Calculated properties

HSE06 predicts that LaY₂Cu₃O₆ in C2/m, No. 12 (remark: doubtful: it includes the strain energy of another functional's geometry) has an excess enthalpy over a mechanical mixture of R3̄m LaCuO₂ and R3̄m YCuO₂ of 9.669 meV/atom.